compound; symmetry; case; functional; remark; result
Am1 C1 O5 Rb1; P6₃/mmc, hexagonal; -; DFT-HSE06; doubtful; density of states within about 0.4 eV of the Fermi energy 0.000 states/eV per atom
rhombohedral sodium azide; -; (101̄0) face, d_slab = 7.4 Å; rMS-RPBEl; -; electron affinity χ 2.32 eV
As1 P3; R3m, rhombohedral; Se dopant on an As site (SeAs), sublattice concentration 1/16; SevenNet-l3i5 (machine-learned potential); doubtful: it includes the strain energy of another functional's geometry; energy of substitution 0.18 eV
AgBiOSe; P4/nmm; (101) surface, 3.7 Å film; HSEsol+SOC; doubtful: it includes the strain energy of another functional's geometry; γ_surf 0.42 J/m²
Al3 Co1 Hf3 Ni2; P6̄2m, hexagonal; -; SevenNet-0 (machine-learned potential); -; "elastic stiffness c44 29.78 GPa; highest zone-center phonon frequency of the computed cell 296.0 cm-1; Poisson's ratio (Voigt–Reuss–Hill average) 0.446; longitudinal sound velocity vl (polycrystalline) 3.969 km s⁻¹; isotropic aggregate VS 1.240 km s⁻¹; Debye temperature derived from elastic moduli 168.4 K"
Al1 O6 Sc1 Y2; P2₁/c, monoclinic; (010) face, d_slab = 5.5 Å; DFT-PBEsol; -; ionisation energy 5.83 eV
Cd1 Hg1 Te4 Zn2; Cm, monoclinic; (010) face, d_slab = 8.8 Å; HSE12; -; electron affinity χ 3.40 eV
In6GaPAs6; Imm2; Sn substituting for In (site 4 of 6), 1 in 12; DFT-r2SCAN; -; calculated ε(lowest unoccupied) − ε(highest occupied) 0.000 eV